| Formula | Symmetry | System | Theory | Result |
|---|---|---|---|---|
| BaSrRu2O6 | Amm2 | -0.5% biaxial strain in the (010) plane | DFT-PBEsol | lattice parameter a 7.416 Å; b-axis length 3.250 Å; c lattice constant 10.25 Å; calculated density 7.035 g/cm3; mean nearest-neighbour (NN) spacing 2.100 Å; shortest center-to-vertex distance in the Ru coordination polyhedron 1.922 Å |
| CoNiCu2 | Cmmm, no. 65 | - | DFT-PBE | net magnetization 0.51 μB per atom |
| CdMg2ZnS3Se | Cm, no. 8 | +2.4% biaxial strain in the (001) plane, other dimensions held | PBEsol+D3(BJ) | hole eff. mass (directional harmonic avg.) 0.468 m_e; strain-induced change in total energy 10.08 meV atom⁻¹; average in-plane normal stress (+ tensile, − compressive) 3.021 GPa |
| Ga2SeTe2 | C2/m | - | PBE+D3(BJ) | ΔHf -0.20 eV/atom |